## SiO2 film on the Si(111) substrate, O atom (bonded to 2 Si at 1.62 Å with an angle of 130°; 2.8 Å from the defect's centre; 2.4 Å into the amorphous SiO2 from the interface) at an O vacancy (charge 0; 3.8 Å into the amorphous SiO2 from the interface) in a stack
HSE06 hybrid DFT results
remark: one small model of the interface
intrinsic-atomic-orbital (IAO) charge of O (ground state): -0.92 e

## monoclinic-phase (001) HfO2 on top of a-SiO2, O atom (bonded to 1 Si at 1.64 Å and 2 Hf at 2.15 to 2.19 Å; 2.4 Å from the defect's centre; 0.2 Å into the amorphous SiO2 from the interface) at an O vacancy (charge -1; spin moment 1 μB; 0.5 Å into the monoclinic HfO2 from the interface) in a stack
HSE06 hybrid DFT results
remark: one small model of the interface
intrinsic-atomic-orbital (IAO) charge of O (ground state): -0.85 e

## amorphous InGaZnO4 with an amorphous SiO2 overlayer, O atom (bonded to 1 H at 0.98 Å, 1 Zn at 2.09 Å and 2 In at 2.23 to 2.26 Å; bonded to the added H; 2.5 Å into the amorphous InGaZnO4 from the interface) at a Ga vacancy with added H (charge -2; 2.9 Å into the amorphous InGaZnO4 from the interface) in a stack
HSE06 hybrid DFT results
remark: one small model of the interface; includes a wider rearrangement of the stack
intrinsic-atomic-orbital (IAO) charge of O (ground state): -0.85 e

## HfO2/SiO2 on Si(001) (model 2), O atom (bonded to 1 Si at 1.64 Å and 2 Hf at 2.10 to 2.40 Å; 1.3 Å into the amorphous SiO2 from the SiO2/HfO2 interface nearest the channel's upper face) in a stack
HSE06 hybrid DFT results
remark: one small model of the interface
intrinsic-atomic-orbital (IAO) charge of O (ground state): -0.87 e

## HfO2 on the In-terminated (001) face of InP, O atom (bonded to 1 Hf at 2.02 Å and 2 In at 2.08 to 2.19 Å; 0.3 Å into the amorphous HfO2 from the interface) in a stack
HSE06 hybrid DFT results
remark: one small model of the interface
intrinsic-atomic-orbital (IAO) charge of O (ground state): -0.80 e

## amorphous In2O3 with an amorphous HfO2 overlayer, O atom (bonded to 3 In at 2.11 to 2.18 Å; 3.8 Å into the amorphous In2O3 from the interface) in a stack
HSE06 hybrid DFT results
remark: one small model of the interface
intrinsic-atomic-orbital (IAO) charge of O (ground state): -0.84 e

## HfO2 on In-terminated InAs(001), O atom (bonded to 3 Hf at 2.00 to 2.11 Å; 1.7 Å into the amorphous HfO2 from the interface) in a stack
HSE06 hybrid DFT results
remark: one small model of the interface
intrinsic-atomic-orbital (IAO) charge of O (ground state): -0.73 e

## amorphous Al2O3 on ZnO(11-20), O atom (bonded to 3 Al at 1.78 to 1.84 Å; 5.0 Å into the amorphous Al2O3 from the interface) in a stack
HSE06 hybrid DFT results
remark: one small model of the interface
intrinsic-atomic-orbital (IAO) charge of O (ground state): -0.91 e

## amorphous Al2O3 on amorphous InGaZnO4, O atom (bonded to 3 Al at 1.80 to 1.91 Å; 1.9 Å from the defect's centre; 5.2 Å into the amorphous Al2O3 from the interface) at an O vacancy with added 2 F (charge 0; 5.6 Å into the amorphous Al2O3 from the interface) in a stack
HSE06 hybrid DFT results
remark: one small model of the interface
intrinsic-atomic-orbital (IAO) charge of O (ground state): -0.88 e

## amorphous InGa3Zn2O8 with an amorphous HfO2 overlayer, O atom (bonded to 2 Ga at 1.83 to 1.84 Å and 1 In at 2.25 Å; 2.9 Å from the defect's centre; 5.0 Å into the amorphous InGa3Zn2O8 from the interface) at an O vacancy (charge 0; 2.5 Å into the amorphous InGa3Zn2O8 from the interface) in a stack
HSE06 hybrid DFT results
remark: one small model of the interface
intrinsic-atomic-orbital (IAO) charge of O (ground state): -0.81 e

## film of SiO2 on (001) Si0.75Ge0.25 fully strained to Si, O atom (bonded to 1 H at 0.97 Å and 2 Si at 1.77 Å; bonded to the added H; 5.4 Å into the amorphous SiO2 from the interface) at interstitial H (charge +1; 4.5 Å into the amorphous SiO2 from the interface) in a stack
HSE06 hybrid DFT results
remark: one small model of the interface; the alloy is an ordered stand-in
intrinsic-atomic-orbital (IAO) charge of O (ground state): -0.75 e

## a-SiO2 on monolayer MoS2, O atom (bonded to 2 Si at 1.62 to 1.63 Å with an angle of 133°; 7.9 Å into the amorphous SiO2 from the interface) in a stack
HSE06 on HSE06+D3(BJ) geometries results
remark: one small model of the interface
intrinsic-atomic-orbital (IAO) charge of O (ground state): -0.92 e

## Si4O5N2 film on the Si(001) substrate, added O atom (bonded to 2 Si at 1.61 to 1.64 Å with an angle of 147°; 0.9 Å into the Si from the interface) at interstitial O (charge 0; 0.9 Å into the Si from the interface) in a stack
HSE06 hybrid DFT results
remark: one small model of the interface
intrinsic-atomic-orbital (IAO) charge of O (ground state): -0.90 e

## amorphous Al2O3 on β-Ga2O3(-201), O atom (bonded to 3 Ga at 1.78 to 1.94 Å; 2.9 Å from the defect's centre; 1.3 Å into the β-Ga2O3 from the interface) at an O vacancy with added F (charge +1; 1.1 Å into the β-Ga2O3 from the interface) in a stack
HSE06 hybrid DFT results
remark: one small model of the interface; the glass has partly ordered
intrinsic-atomic-orbital (IAO) charge of O (ground state): -0.76 e

## amorphous InGaZn4O7 with an amorphous Al2O3 overlayer, O atom (bonded to 2 Al at 1.75 to 1.78 Å and 1 Zn at 1.97 Å; 0.2 Å into the amorphous InGaZn4O7 from the interface) in a stack
HSE06 hybrid DFT results
remark: one small model of the interface
intrinsic-atomic-orbital (IAO) charge of O (ground state): -1.02 e

## amorphous Al2O3 with an amorphous ZrO2 overlayer, O atom (bonded to 4 Al at 1.79 to 2.06 Å; 4.5 Å from the defect's centre; 4.1 Å into the amorphous Al2O3 from the interface) at an O vacancy (charge 0; 3.1 Å into the amorphous Al2O3 from the interface) in a stack
HSE06 hybrid DFT results
remark: one small model of the interface; includes a wider rearrangement of the stack
intrinsic-atomic-orbital (IAO) charge of O (ground state): -0.86 e

## amorphous Si3N4 with an amorphous Al2O3 overlayer, O atom (bonded to 3 Al at 1.74 to 1.81 Å; 4.7 Å into the amorphous Al2O3 from the interface) in a stack
HSE06 hybrid DFT results
remark: one small model of the interface
intrinsic-atomic-orbital (IAO) charge of O (ground state): -0.89 e

## Al2O3 on Ge(001), O atom (bonded to 2 Al at 1.67 to 1.69 Å with an angle of 123°; 6.3 Å into the amorphous Al2O3 from the interface) in a stack
HSE06 hybrid DFT results
remark: one small model of the interface
intrinsic-atomic-orbital (IAO) charge of O (ground state): -0.93 e

## film of SiO2 on (001) Si0.5Ge0.5 fully strained to Si, O atom (bonded to 2 Si at 1.61 to 1.67 Å with an angle of 134°; 3.0 Å from the defect's centre; 1.4 Å into the amorphous SiO2 from the interface) at a Si dangling bond (backed by two Si and one Ge, a centre of the Pb family) with B in place of the Si (charge -1; spin moment 1 μB; 1.1 Å into the Si0.5Ge0.5 from the interface) in a stack
HSE06 hybrid DFT results
remark: one small model of the interface; the alloy is an ordered stand-in
intrinsic-atomic-orbital (IAO) charge of O (ground state): -0.91 e

## amorphous HfO2 on amorphous Al2O3, O atom (bonded to 2 Al at 1.81 to 1.84 Å and 1 Hf at 2.10 Å; 0.5 Å into the amorphous HfO2 from the interface) in a stack
HSE06 hybrid DFT results
remark: one small model of the interface
intrinsic-atomic-orbital (IAO) charge of O (ground state): -0.86 e

## amorphous In3GaZn2O8 with an amorphous Al2O3 overlayer, O atom (bonded to 3 Al at 1.77 to 1.84 Å; 4.7 Å into the amorphous Al2O3 from the interface) in a stack
HSE06 hybrid DFT results
remark: one small model of the interface
intrinsic-atomic-orbital (IAO) charge of O (ground state): -0.89 e

## Al2O3 on cation-terminated In0.5Ga0.5As(001), O atom (bonded to 4 Al at 1.80 to 2.08 Å; 4.2 Å from the defect's centre; 4.2 Å into the amorphous Al2O3 from the interface) at an O vacancy (charge +2; 3.3 Å into the amorphous Al2O3 from the interface) in a stack
HSE06 hybrid DFT results
remark: one small model of the interface; the alloy is an ordered stand-in
intrinsic-atomic-orbital (IAO) charge of O (ground state): -0.87 e

## Al2SiO5 on GaN(0001), O atom (bonded to 1 Si at 1.67 Å and 2 Al at 1.79 to 2.00 Å; 3.0 Å into the amorphous Al2SiO5 from the interface at the N face (000-1) of GaN) in a stack
HSE06 hybrid DFT results
remark: one small model of the interface
intrinsic-atomic-orbital (IAO) charge of O (ground state): -0.88 e

## orthorhombic Hf0.5Zr0.5O2(100)/amorphous SiO2 stack, O atom (bonded to 2 Si at 1.62 to 1.63 Å with an angle of 143°; 5.2 Å from the defect's centre; 4.5 Å into the amorphous SiO2 from the interface) at an O vacancy (charge 0; 4.6 Å into the amorphous SiO2 from the interface) in a stack
HSE06 hybrid DFT results
remark: one small model of the interface; the alloy is an ordered stand-in
intrinsic-atomic-orbital (IAO) charge of O (ground state): -0.92 e